formula, symmetry, system, method, remark, result
amorphous InGaZnO4, -, "O atom (bonded to 2 Ga and 2 Zn; 2.83 Å from the defect) at interstitial H (charge -1; as H on metal; nearest metals Zn at 1.7 Å, Ga at 1.8 Å, Zn at 2.7 Å, Ga at 2.9 Å and Zn at 3.0 Å)", r2SCAN meta-GGA, such values missed their lab check; a learned potential made the glass; usually not the lowest form at this charge, quadrupole coupling C_Q of ¹⁷O 4.25 MHz; field-gradient asymmetry η 0.31
alpha-quartz SiO₂, "P3₂21, #154", "Be substituting for Si (BeSi), net spin moment: 1 μB for charge +1, 0 μB for charge 0", DD-r²SCAN + one-dimensional multiphonon theory with HSE06 coupling, "the same atoms are lower as another defect; the spin is unsure; from an extrapolated curve; such values missed their lab check badly, and real capture can be far faster", direct multiphonon capture cross-section at 300 K (hole capture at charge 0) 5.5e-16 cm²
zinc-blende GeSi, F-43m, "Bi on Ge's site, ordered model, charge +1, no free-carrier scattering, 1e20 defects/cm³", HSE06 (partly with r²SCAN force constants) + T-matrix and Boltzmann transport, "the same calculation in r2SCAN missed its lab check on dopants that give free carriers; the real, disordered material conducts heat much less well", mean phonon-defect scattering rate from the mass change alone (0.5 THz) 0.036 ns⁻¹; mean phonon-defect scattering rate from the mass change alone (1 THz) 0.77 ns⁻¹; mean phonon-defect scattering rate from the mass change alone (1.5 THz) 7.8 ns⁻¹; mean phonon-defect scattering rate from the mass change alone (2 THz) 110 ns⁻¹; mean phonon-defect scattering rate from the mass change alone (3 THz) 56 ns⁻¹; mean phonon-defect scattering rate from the mass change alone (4 THz) 39 ns⁻¹
AlN(10-10) surface with each top-layer Al capped by one NH₂ and each top-layer N by one H, -, "band of the antisymmetric N-H stretch of weakly hydrogen-bonded NH2 bonded to Al (one mode per cell) at the reacting site after the step N-H* + Hf(NMe2)4 → N-Hf(NMe2)3* + HNMe2, 0.9 nm² supercell", r²SCAN+rVV10, noisy force constants; the product may have lower forms, Cartesian force constant between the bond's two atoms (along the bond) 41.2 eV/Å²
manganese at the Mo(110)//bcc Ta(110) coincidence interphase boundary, -, "substituting on the most compressed Mo site, one solute atom per 0.63 nm², matched at 9:8 surface cells, rotated by 19.5°, Ta strained by 1.1% and 1.1%", r2SCAN meta-GGA, "not checked against measurements; an idealized interface, with no sites tried inside the Ta; an atom of the conductor has entered the other material", segregation energy from a substitutional site in bulk Mo (negative if bound) 0.20 eV
"K–Ga pair (neutral atoms, isolated)", -, "zero of energy at infinitely separated atoms, lowest electronic state obtained", scalar-relativistic PBE0, not checked against measurements, interaction energy (1.8 Å apart) 5.276 eV; interaction energy (2 Å apart) 2.661 eV; interaction energy (2.2 Å apart) 1.227 eV; interaction energy (2.4 Å apart) 0.454 eV; interaction energy (2.6 Å apart) 0.067 eV; interaction energy (2.8 Å apart) -0.312 eV
gaseous PtH, -, name: platinum monohydride, ωB97M-V//ωB97X-D3(BJ), "not checked against measurements; unsure, as CCSD(T) disagrees; includes a large, rough spin-orbit shift", vertical electron affinity 1.09 eV; adiabatic electron affinity 1.09 eV; anion vertical detachment energy 1.09 eV
CuAl₂, "I4/mcm, #140", "C_i-N_i defect pair, θ phase, 96-site supercell, C–N distance 4.95 Å, no common host neighbours, C coordinated by 4 Al and N by 4 Al", r2SCAN meta-GGA, leaves out electrons at density maxima between the atoms, Bader charge of C -2.62 e; Bader charge of N -2.41 e
CH₃C(CH₂)OH adsorbed on the Ru (0001) facet, -, -, rev-vdW-DF2, this method missed its lab check on binding energies, harmonic free energy of adsorption at 10 Pa (200 °C) -0.23 eV; harmonic free energy of adsorption at 10 Pa (300 °C) 0.05 eV; harmonic free energy of adsorption at 10 Pa (400 °C) 0.33 eV
InP, -, "I substituting for P (IP), q = +2, defect density 1×10²⁰ cm⁻³, without phonon-carrier scattering", HSE06 (partly with r²SCAN force constants) + T-matrix and Boltzmann transport, the same calculation in r2SCAN missed its lab check on dopants that give free carriers, lattice thermal conductivity at 300 K (with only the defect's mass change) 35.8 W/(m K)
TaCl₅ adsorbed on the hydroxylated anatase TiO₂ (001) surface (4.7 terminal OH nm⁻²), -, 0.78 intact molecules per nm², RPBE-D3//r²SCAN+rVV10, not checked against measurements; the real surface's reconstruction is left out, adsorption energy (negative if bound) -1.33 eV
gaseous CoCl2(NCMe), -, name: (acetonitrile)dichlorocobalt, ωB97M-V//ωB97X-D3(BJ), -, Co 3d share of the extra electron's orbital in the fragmented anion 68 %; Co 4s share of the extra electron's orbital in the fragmented anion 29 %; root-mean-square radius of the extra electron's orbital in the fragmented anion 1.2 Å
gallium arsenide, -, "bromine on the arsenic site, q = +2, n_def = 1 × 10²⁰ cm⁻³, no scattering by free carriers", PBEsol (partly with r²SCAN force constants) + T-matrix and Boltzmann transport, the same calculation in r2SCAN missed its lab check on dopants that give free carriers, mean phonon-defect scattering rate from the mass change alone (0.5 THz) 7e-05 ns⁻¹; mean phonon-defect scattering rate from the mass change alone (1 THz) 0.0014 ns⁻¹; mean phonon-defect scattering rate from the mass change alone (1.5 THz) 0.013 ns⁻¹; mean phonon-defect scattering rate from the mass change alone (2 THz) 0.091 ns⁻¹; mean phonon-defect scattering rate from the mass change alone (3 THz) 0.10 ns⁻¹; mean phonon-defect scattering rate from the mass change alone (4 THz) 0.045 ns⁻¹
non-crystalline In–Ga–Zn oxide with [In]:[Ga]:[Zn] = 2:2:1, -, "O atom (bonded to 1 In and 2 Ga at 1.86 to 2.07 Å), pristine, quenched model 4", r2SCAN meta-GGA, such values missed their lab check; a learned potential made the glass, quadrupole coupling C_Q of ¹⁷O 3.73 MHz; field-gradient asymmetry η 0.56
Al₂La, "Fd-3m, #227", exactly stoichiometric, RPBE + transition-state theory with r²SCAN vibrations, the same calculation in r2SCAN missed its lab check on diffusion in compounds; a lower path may exist, Arrhenius activation energy at 300 °C of the net-transport (not tracer) diffusivity of La 1.81 eV; log10 of the net-transport (not tracer) diffusivity of La in cm²/s at 100 °C -27.4; log10 of the net-transport (not tracer) diffusivity of La in cm²/s at 300 °C -18.8; log10 of the net-transport (not tracer) diffusivity of La in cm²/s at 400 °C -16.5
H loss from NHN* to give N₂* and H* on the N-terminated (10-11) facet of epsilon-TaN, -, -, rev-vdW-DF2, -, N-H distance in the transition state (breaking bond) 1.41 Å; magnitude of the transition state's imaginary frequency (rigid slab) 1631 cm-1; net Bader charge on the adsorbate in the transition state -1.37 e; zero-point correction to the forward barrier -0.14 eV
gaseous SnFI2⁺, -, "singlet, cation of: fluorodiiodotin", ωB97X-D3(BJ), -, Sn-F distance 1.873 Å; Sn-I distance (center to ligand) 2.529 Å; F-Sn-I angle 113 degrees; I-Sn-I angle 133 degrees
zinc-blende BN, -, "Ni interstitial (Niᵢ), charge state q = 0", DFT (PBEsol), "rough, as a distortion around the defect is nearly unstable", on-site force constant of Ni (softest direction) 18.3 eV/Å²; on-site force constant of Ni (intermediate direction) 29.5 eV/Å²; on-site force constant of Ni (stiffest direction) 55.2 eV/Å²
wurtzite AlN in which Hf replaces 2.08% of the cations and C replaces 2.08% of the anions, -, "fully relaxed Al₄₇HfCN₄₇ supercell, one special quasi-random structure", HSE06 hybrid DFT, the same calculation in r2SCAN+rVV10 missed its lab check, optical permittivity perpendicular to c 4.23; optical permittivity along c 4.45
Si–O bond cleavage in Si(OCH₂CH₃)₃-OCH₂CH₃ by H2O in the aqueous phase, -, "associative route in pure H₂O, 3 explicit waters in addition to the reactants", ωB97M-V/SMD//B3LYP-D4, this method missed its lab check, "Gibbs energy of the reactant complex relative to the separated reactants (25 °C) 13.6 kJ/mol; Gibbs energy of the first transition state relative to the separated reactants (Si-O forms and 3 H transfers, 25 °C) 99.5 kJ/mol; Gibbs energy of the first intermediate relative to the separated reactants (adduct, 25 °C) 51.6 kJ/mol; Gibbs energy of the second intermediate relative to the separated reactants (adduct, 25 °C) 101.2 kJ/mol; Gibbs energy of the product complex relative to the separated reactants (25 °C) 4.7 kJ/mol"
dissociative electron attachment to gas-phase GeCl₂(NH₂) forming NH₂⁻ and GeCl₂, -, -, B2GP-PLYP-D3(BJ)//ωB97X-D3(BJ), not checked against measurements, thermochemical threshold energy at 0 K 0.98 eV
an isolated pair of neutral H and Ne atoms, -, "lowest electronic state found, classical scattering by the repulsive part of the potential, by centre-of-mass energy", scalar-relativistic Hartree-Fock, not checked against measurements, momentum-transfer cross section (at 100 eV) 0.405 Å²; momentum-transfer cross section (at 300 eV) 0.169 Å²; momentum-transfer cross section (at 1000 eV) 0.0475 Å²
"ZrO₂(-111) (monoclinic, hydroxylated, bridging OH at 4.5 nm⁻²)", -, "C atom (in C2H5S; bonded to 3 H and C) of reacted EtSH (split into C2H5S (on Zr) and H (on O)), adsorbate coverage of 0.75 per nm²", r²SCAN ΔSCF on r²SCAN+rVV10 geometries, not checked against measurements; other products may be lower, core-level C 1s binding-energy shift (relative to C bonded to 3 H and C in gaseous EtSH) -1.60 eV; initial-state part of the C 1s shift (relative to C bonded to 3 H and C in gaseous EtSH) -0.26 eV; final-state (screening) part of the C 1s shift (relative to C bonded to 3 H and C in gaseous EtSH) -1.34 eV
gaseous AgCl(PH3), -, name: chloro(phosphine)silver, ωB97M-V//ωB97X-D3(BJ), -, root-mean-square radius of the extra electron's orbital in the relaxed anion 2.8 Å
β-Si3N4, P63/m, "P on Si's site next to interstitial H, charge -2, C1 symmetry, local vibrational mode: the highest of 2, mainly a stretch of N-H", PBEsol at r²SCAN's lattice, -, harmonic wavenumber 3075 cm-1
an O vacancy with 2 N in place of 2 O beside it near the interface of amorphous SiO2 on amorphous InGaZnO4 (model 2), -, 0.4 Å into the amorphous SiO2 from interface 1, HISS, one site in one model; a nearby site is lower; a lower state of another sort isn't counted; includes a wider rearrangement of the stack; the same calculation in HSE06 missed its lab check, transition level above valence band of amorphous InGaZnO4 (+1/0) 1.65 eV
AlCpI2 adsorbed on Al-terminated γ-TiAl(110), -, -, rev-vdW-DF2, "some starts fell apart, so it may be short-lived", zero-point energy change on adsorption -0.04 eV; net Bader charge on the adsorbate -1.24 e; work function change on adsorption (one adsorbate per 1.37 nm²) 0.19 eV; highest harmonic wavenumber of the adsorbate 3133 cm-1
"hydroxylated monoclinic HfO2(-111), with 2.3 terminal OH and 2.3 bridging OH per nm²", -, "C atom (in C5H6HfO; bonded to H, 2 C and Hf; one of 5 alike) of the adsorbed product of the step (O)2Hf(C5H5)(NMe2)* + H2O → (O)2Hf(C5H5)(OH)* + HNMe2 (earlier: HfCp(NMe2)3 binds at O-H and loses NMe2 as HNMe2, then the grafted group loses NMe2 as HNMe2 to another O-H), coverage 0.76 per nm²", PBEsol ΔSCF on r²SCAN+rVV10 geometries, not checked against measurements; the product may have lower forms, "core-level C 1s binding-energy shift (relative to C bonded to H, 2 C and Hf in gaseous HfCp(NMe2)3) -0.18 eV"
Nb(110) with a terrace Cl density of 0.8 per nm², -, "etch step *NbCl3 + *Cl → NbCl4(g) (the Nb is an adatom, and takes Cl from the terrace), surface unit cell of 1.23 nm²", r²SCAN+rVV10, -, zero-point correction to the activation barrier -0.01 eV
gaseous Pd(OH)2, -, name: dihydroxopalladium, binary-encounter-Bethe (BEB) theory on Hartree-Fock orbitals with an ωB97M-V threshold, not checked against measurements; its ionization threshold is unsure; Hartree-Fock's electronic state may differ from DFT's, "electron-impact ionization rate coefficient (Maxwellian electrons, kT = 2 eV) 1e-16 m³/s; electron-impact ionization rate coefficient (Maxwellian electrons, kT = 3 eV) 1e-15 m³/s; electron-impact ionization rate coefficient (Maxwellian electrons, kT = 5 eV) 7.8e-15 m³/s; electron-impact ionization rate coefficient (Maxwellian electrons, kT = 10 eV) 4.6e-14 m³/s"
MoH2Cp2 adsorbed on Mo(110) precovered with 4.6 H per nm², -, 1.75 nm² cell, rev-vdW-DF2, -, net Bader charge on the adsorbate -1.38 e; work function change on adsorption -0.89 eV; highest harmonic wavenumber of the adsorbate 3151 cm-1
Si(001)-(2×1) with all other surface sites capped by H, -, "reaction H2O(g) → OH* + H* (dissociative adsorption) at the two atoms of one dimer (bare Si and bare Si), surface cell area 2.36 nm²", transition-state theory on HSE06-D3(BJ)//r²SCAN+rVV10, r2SCAN+rVV10 missed its lab check on barriers, "log10 of the rate of crossing the barrier in s⁻¹ (from the gas at 1 Torr, per free site, 800 °C) 4.7; log10 of the rate of crossing the barrier in s⁻¹ (from the gas at 1 Torr, per free site, 1000 °C) 4.4; log10 of the rate constant of crossing the barrier in s⁻¹ (from the adsorbed state, 400 °C) 11.3; log10 of the rate constant of crossing the barrier in s⁻¹ (from the adsorbed state, 600 °C) 11.6; log10 of the rate constant of crossing the barrier in s⁻¹ (from the adsorbed state, 800 °C) 11.8; log10 of the rate constant of crossing the barrier in s⁻¹ (from the adsorbed state, 1000 °C) 11.9"